First-principles data

Formula	Space group	Theory	Magnetic moment per atom [μB per atom]
TcVF6	R-3	PBE+U	0.00